## the gas-phase reaction BHI2 → BHI + I
a collision-limit estimate on CCSD(T)//PBE0-D3(BJ) results
remark: not checked against measurements
maximum possible log10 k∞ at 200 °C, k∞ in s⁻¹: -21.1
maximum possible log10 k∞ at 300 °C, k∞ in s⁻¹: -14.5
maximum possible log10 k∞ at 400 °C, k∞ in s⁻¹: -9.9

## substrate-free Hf₀.₅Zr₀.₅O₂ film 6 cation layers thick, cut parallel to the (010) plane of the antipolar Pbca crystal, indices based on a 10.0 × 5.2 × 5.1 Å unit cell, layered Hf/Zr ordering, 2 adsorbed H₂O per face, 51 Å² surface cell
one-shot HSE06 on r²SCAN+rVV10 orbitals and geometries results
remark: the same calculation in r2SCAN+rVV10 missed its lab check
γ_surf (mean of both faces, relative to the crystal and free H2O at 0 K): 0.40 J/m2
energy of adsorption on the initially bare film, per H₂O (negative when energetically favoured): -2.003 eV

## planar-constrained hexagonal h-GaN with 50% of the cations replaced by Lu, fully relaxed, single Ga₂₄Lu₂₄N₄₈ SQS
LDA results
remark: not checked against measurements
total energy relative to the wurtzite structure: 115.1 meV per formula unit

## C substituting for one Sc atom in the outermost atomic layer of Sc-terminated ScSi(010), axes c < a < b, C relaxes off the site
BEEF-vdW on rescaled rev-vdW-DF2 geometries results
remark: the same calculation in rev-vdW-DF2 missed its lab check on pure metals
substitutional defect formation energy (μ_C from gaseous CH₄ minus 2 H₂, μ_Sc from bulk solid Sc): 4.62 eV

## the gas-phase abstraction Al(CH3)2Cl + SiCl3 → Al(CH3)2 + SiCl4
r²SCAN-D4//ωB97X-D3(BJ) results
298 K reaction enthalpy: 63.2 kJ/mol

## SiOCH model surface of methylated a-SiO₂ (2.8 Si-CH₃/nm², 1.4 OH/nm²), reaction Ru(dmbd)(CO)3 → Ru(dmbd)(CO)2* + CO (Ru(dmbd)(CO)3 = tricarbonyl(2,3-dimethylbutadiene)ruthenium) at a full inhibitor layer of acetic acid (bound by AcOH + OH* → C2H3O2* + H2O; 0.7 per nm²), 1.45 nm² surface unit cell, gas-phase pressure of 10 Pa
transition-state theory on r²SCAN+rVV10 results
remark: not checked against measurements; an unconfirmed saddle; one patch of a glass that a learned potential made; the slab may have a lower form; with estimated vibrations
log10(r_net / s⁻¹) per site at 150 °C, competing reactions neglected: -14.8
log10(r_net / s⁻¹) per site at 250 °C, competing reactions neglected: -12.3
log10(r_net / s⁻¹) per site at 350 °C, competing reactions neglected: -10.6

## the aqueous cleavage of the Si-N bond of SiF3-NHSiH3 (a cluster model of silicon nitride) by H2F3⁻, 3 further explicit waters, etchant at 1 mol/L, associative path
ωB97M-V/SMD//B3LYP-D4 results
remark: this method missed its lab check
relative Gibbs energy of intermediate 3 (adduct, 25 °C, separated reactants = 0): -65.1 kJ/mol
ΔG(TS4) vs. separated reactants (H transfer, 25 °C): -47.1 kJ/mol
Gibbs free energy of the fourth intermediate (adduct) relative to the separated reactants at 25 °C: -53.9 kJ/mol
G_rel of the 5th TS (Si-N bond scission, T = 25 °C, referenced to separated reactants): -27.0 kJ/mol
ΔGPC relative to isolated reactants (T = 25 °C): -61.5 kJ/mol

## InGaZnO₄ in the amorphous state, O atom (neighbours Ga at 1.80 Å (which has 4 O), Zn at 1.87 Å (4 O), In at 2.20 Å (6 O); 3.53 Å from the defect) at an O vacancy (charge 0; the missing O was bonded to 1 Ga and 2 Zn; nearest metals Zn at 1.8 Å, Zn at 2.4 Å, Ga at 3.5 Å, Zn at 3.6 Å and Zn at 3.6 Å), smeared by 1 eV, energy axis anchored to the peak position measured for ZnO
LAK with a full core hole on r²SCAN geometries results
remark: not checked against measurements; a learned potential made the glass; it may ionize in a larger cell; includes a lasting rearrangement of the glass
maximum cross-section σ_max of the 1st of 2 O K-edge absorption peaks: 0.92 Mb
oxygen K-edge photoabsorption cross section at peak 2 of 2: 0.84 Mb

## monoclinic Al₇ScN₈ [Cm, monoclinic], P replacing N (P(N)), alloy with ordered site occupancy, 2a crystallographic site with 4 adjacent aluminum atoms, 1.94 Å away on average
HSE06 results
remark: a further charge may be stable
maximum stable charge state: 6 e
minimum stable charge q_min: 0.00 e

## an O vacancy near the interface of amorphous HfO2 on amorphous InGaZn4O7, 2.7 Å into the amorphous InGaZn4O7 from interface 1, at a site bonded to 1 Ga + 3 Zn
HSE06 results
remark: one site in one model
net magnetic moment (spin only) in charge state +2: 0.00 Bohr magnetons
nearest Zn–Zn spacing across the vacancy for q = +2: 3.16 Å

## Cl-terminated Si(110), reaction GeH4(g) + Cl* → GeH3* + HCl(g) (exchange with a surface group; the two bonds swap partners) at a surface Si atom, lateral cell area of 1.25 nm²
r²SCAN+rVV10 results
remark: not checked against measurements; includes a rearrangement after desorption; includes the strain of a crowded layer
energy of desorption of the gaseous product: -2.35 eV

## trigonal RhGe₄ [P3₁21, trigonal], r2SCAN-relaxed structure
PBEsol + Boltzmann transport with a constant mean free path results
remark: not checked against measurements
transverse orbital magnetoresistance Δρ/ρ at Bλ = 100 T nm (averaged over three axes): 2.1 %
transverse orbital magnetoresistance Δρ/ρ at Bλ = 1000 T nm (averaged over three axes): 73 %
orbital Δρ/ρ (B ∥ I, three-axis average, Bℓ = 100 T nm): 1.3 %
orbital Δρ/ρ (B ∥ I, three-axis average, Bℓ = 1000 T nm): 40 %

## gaseous LaBr2, name: lanthanum dibromide
r²SCAN-D4//ωB97X-D3(BJ) results
ionisation energy (vertical): 6.01 eV

## interstitial hydrogen in amorphous indium gallium oxide (In:Ga = 2:1), realization no. 6 of the 180-atom cell
HISS results
remark: a learned potential made the glass; the activation energy is too high, to judge by measurements
macroscopic migration barrier, highest saddle on the easiest long-range path minus deepest-site energy, q = +1: 1.51 eV

## free-standing fluorite (Fm-3m) CeO₂(110) slab with 8 cation layers, each face with 2 O exchanged for NH per 42 Å²
PBEsol on r²SCAN+rVV10 geometries results
remark: not checked against measurements; sensitive to the arrangement of H
vacuum-level difference ΔE_vac between the two sides (absolute value): 0.00 eV

## clean Ru(0001), reaction CCTBA → Co2(CO)5(C6H10)* + CO* (CCTBA = dicobalt hexacarbonyl tert-butylacetylene), slab cell with a surface area of 1.01 nm²
r²SCAN+rVV10 results
remark: this method missed its lab check on barriers; a lower path may exist
transition-state level, with the zero of energy at the separated reactants: -6.89 eV

## *CH₄ → *CH₃ + *H on CH₃C*-precovered Ir(111), 5.8 CH₃C* nm⁻², lateral cell area: 1.03 nm²
rev-vdW-DF2 results
remark: this method missed its lab check on clean surfaces' barriers
activation energy (Ea) relative to the adsorbed reactant state: 0.96 eV
reverse activation barrier from the separately adsorbed products: 0.81 eV
TS energy vs. gas-phase reactant: 0.74 eV
ETS(covered) − ETS(clean), both relative to the gas phase: 0.30 eV

## isolated neutral Zn–Tc atom pair, head-on approach along the lowest potential curve found, at the stated c.m. energy
scalar-relativistic CCSD(T) results
remark: not checked against measurements
apsis of the collision at 1 eV: 2.126 Å
apsis of the collision at 3 eV: 1.887 Å
apsis of the collision at 10 eV: 1.609 Å
apsis of the collision at 30 eV: 1.349 Å
apsis of the collision at 100 eV: 1.066 Å
apsis of the collision at 300 eV: 0.827 Å

## amorphous In-Ga-Zn oxide (In:Ga:Zn = 3:1:1), O atom (neighbours In at 2.09 Å (which has 5 O), In at 2.19 Å (6 O), In at 2.27 Å (5 O), In at 2.27 Å (5 O); 2.54 Å from the defect) at an O vacancy (charge +1; the missing O was bonded to 3 In and 1 Zn; nearest metals In at 2.1 Å, In at 2.3 Å, Zn at 2.6 Å, In at 2.7 Å and Zn at 2.9 Å)
HSE06 on r²SCAN geometries results
remark: a learned potential made the glass; it may ionize in a larger cell; this form is never the stable one in HSE06
s-orbital spin population in the atom's PAW sphere: 0.007 electrons
p-orbital spin population in the atom's PAW sphere: 0.018 electrons

## non-crystalline SiCN hydrogenated to 39 at.% H (cell formula Si₃₆N₂₂C₂₈H₅₄), one NO molecule
transition-state theory on r²SCAN on r²SCAN+rVV10 geometries results
remark: not checked against measurements; the glass is a bond-switching model; the search can miss sites where the gas takes an electron or reacts; uncertain by an order of magnitude or more; a real film may be far more permeable; in some cells the barrier is only a lower bound for its path, or the top is approximate, as no saddle converged
common logarithm of the infinite-dilution permeability in mol m⁻¹ s⁻¹ Pa⁻¹ at T = 25 °C (median of 5 supercells): -22.8
common logarithm of the infinite-dilution permeability in mol m⁻¹ s⁻¹ Pa⁻¹ at T = 200 °C (median of 5 supercells): -20.0
common logarithm of the infinite-dilution permeability in mol m⁻¹ s⁻¹ Pa⁻¹ at T = 400 °C (median of 5 supercells): -18.5

## amorphous 1:3:2 indium-gallium-zinc oxide, Ga atom (bonded to 4 O at 1.82 to 1.89 Å) (the 2nd highest in coupling of 3 such), no defects, quench #1
r²SCAN with semicore states results
remark: such values missed their lab check; a learned potential made the glass
⁷¹Ga QCC (C_Q): 21.3 MHz

## F/m-ZrO₂(1̄11), hydroxylated, 4.5 bridging OH nm⁻², adsorbate surface density 0.75 × 10¹⁸ m⁻²
ωB97M-V//r²SCAN+rVV10 results
remark: not checked against measurements; a bond of the surface opens
binding energy to the surface (negative if bound): -2.55 eV
adsorption energy relative to ½ F₂: -1.73 eV

## antipolar o-Hf₀.₅Zr₀.₅O₂ (Pbca) with 6.25% Y cation substitution compensated by 1.56% vacancies on the O sublattice, lattice-matched to the polar phase's (001) plane under -1% biaxial strain, own minimum-energy orientation, cation disorder from a single Hf₁₅Zr₁₅Y₂O₆₃ SQS
r2SCAN results
remark: not checked against measurements
energy relative to the polar orthorhombic Pca2_1 film: -14.4 meV per formula unit

## gaseous SeH(iPr), name: hydrido(isopropyl)selenium
ωB97M-V//ωB97X-D3(BJ) results
remark: not checked against measurements; the ion is at best metastable
EA_ad (anion is a loosely bound fragment complex): -0.24 eV

## gas-phase dissociative electron attachment e⁻ + SiMe(OMe)2 → SiMe(OMe) + OCH3⁻
PBE0-D3(BJ)//ωB97X-D3(BJ) results
remark: not checked against measurements
thermochemical threshold at 0 K: 1.92 eV

## gas-phase dissociative electron attachment e⁻ + AlCl2(OEt) → AlCl2⁻ + OEt
PBE0-D3(BJ)//ωB97X-D3(BJ) results
remark: not checked against measurements; a structure keeps a stray imaginary mode
thermochemical threshold at 0 K: 2.29 eV

## non-crystalline In-Zn oxide of metal composition In:Zn = 1:2, O atom (bonded to 4 Zn; 2.72 Å from the defect) at interstitial H (charge -1; as H on metal; nearest metals Zn at 1.7 Å, Zn at 1.7 Å, Zn at 1.8 Å, Zn at 2.8 Å and In at 3.2 Å)
HSE06 on r²SCAN geometries results
remark: such values missed their lab check; a learned potential made the glass; it may ionize in a larger cell; usually not the lowest form at this charge
¹⁷O quadrupole coupling C_Q (eQV_zz/h): 2.02 MHz

## gaseous Mo(NtBu)F2⁻, doublet, anion of: (tert-butylimido)difluoromolybdenum
ωB97M-V//ωB97X-D3(BJ) results
change in electronic energy from doublet to quartet: 0.37 eV

## β-Si₃N₄(0001) with 6.0 × 10¹⁴ cm⁻² OH and 6.0 × 10¹⁴ cm⁻² NH, reaction O-H* + MoO2Cl2 → O-MoO2Cl* + HCl at a full inhibitor layer of (dimethylamino)trimethylsilane (bound by SiMe3(NMe2) + H* → SiC3H9* + C2H7N; 2.0 per nm²), slab cell with a surface area of 1.50 nm²
HSE06-D3(BJ)//r²SCAN+rVV10 results
remark: not checked against measurements; the slab has a lower form
reaction energy between isolated reactants and isolated products: 0.32 eV

## bare AlN(101̄0) surface, N atom (bonded to N, and to Al of the surface) of intact adsorbed N2, adsorbed at a surface density of 1.08 × 10¹⁴ per cm²
r²SCAN+rVV10 results
N–N bond length: 1.09 Å
N–Al bond length to the surface: 2.13 Å
height h above the top non-H atom of the adsorbate-free slab: 1.9 Å

## hexagonal tungsten carbide (WC) [P6̄m2, hexagonal], freestanding nanowire (growth direction [101̄0], diameter 0.97 nm), W₁₈C₁₈ per period, 36 atoms in total
RPBE on rescaled r²SCAN geometries results
remark: this method missed its lab check on elements' work functions
work function: 4.23 eV

## gas-phase reaction LaEt3 + NH3 → LaEt2(NH2) + C2H6
transition-state theory on PBE0-D3(BJ) results
remark: not checked against measurements; the reactants first form a complex; the barrier from the reactants' complex may be much higher
log10 of the pseudo-first-order rate coefficient (s⁻¹) at 200 °C under 100 Pa of the co-reactant: 6.4
log10 of the pseudo-first-order rate coefficient (s⁻¹) at 300 °C under 100 Pa of the co-reactant: 5.9
log10 of the pseudo-first-order rate coefficient (s⁻¹) at 400 °C under 100 Pa of the co-reactant: 5.5